Computed values

Q: What does rev-vdW-DF2 give for an ordered monolayer of the phosphonic acid C10H6F17O3P (R-PO(OH)2 → RPO3H* + ½ H2, R = 1H,1H,2H,2H-perfluorodecyl) on bare NiAl(110) surface (2.47 molecules per nm², 2 per cell) (remark: this kind of calculation missed its lab check; such changes were mostly too negative)?
A: The work function shift ΔΦ on coating is -0.26 eV.

Task: estimate the optB88-vdW on rev-vdW-DF2 geometries result for an ordered monolayer of the thiol C12H26S (R-SH → RS* + ½ H2, R = dodecyl) on clean Ru(101̄0) (3.49 molecules per nm², 2 per cell) (remark: this kind of calculation missed its lab check; such changes were mostly too negative; noisy by about 0.05 eV).
Answer: work function shift ΔΦ on coating -1.38 eV

Task: estimate the BEEF-vdW on rev-vdW-DF2 geometries result for an ordered monolayer of the carboxylic acid C8H8O2 (R-COOH → RCOO* + H*, R = benzyl, H* on a surface anion) on bare wurtzite ZnO(101̄0) (2.98 molecules per nm², 1 per cell) (remark: this kind of calculation missed its lab check; such changes were mostly too negative).
Answer: ΔΦ (vacuum level shift, no band bending) -0.73 eV

Q: What does optB88-vdW on rev-vdW-DF2 geometries give for an ordered monolayer of the carboxylic acid C7HF5O2 (R-COOH → RCOO* + ½ H2, R = pentafluorophenyl) on clean Al(111) (4.15 molecules per nm², 2 per cell) (remark: this kind of calculation missed its lab check; such changes were mostly too negative; noisy by about 0.05 eV; a thicker slab binds a little more weakly)?
A: The work function shift ΔΦ on coating is 0.32 eV.